Ca3GeN3 (space group R-3) / HLE17 / hole effective mass mh* harmonically averaged over directions: 1.326 m_e
tetragonal Ba1 F1 K1 S1 (space group P4/nmm, #129) / HLE16 (remark: doubtful) / hole effective mass mh* harmonically averaged over directions: 2.581 m_e
rhombohedral Cl6 In2 Na1 Y1 (space group R3, #146) / r2SCAN meta-GGA (remark: doubtful) / hole effective mass mh* harmonically averaged over directions: 2.088 m_e
monoclinic Ba1 Mg1 P2 Sr1 (space group Cm, #8) / DFT (PBEsol) / hole effective mass mh* harmonically averaged over directions: 0.504 m_e / G_Hill: 26.59 GPa / E_VRH: 66.37 GPa / highest zone-center phonon frequency of the computed cell: 313.7 1/cm / excess enthalpy over a mechanical mixture of Cmc21 Ba2MgP2 and Cmc21 Sr2MgP2: 8.546 meV/atom / Hill-averaged Poisson ratio: 0.248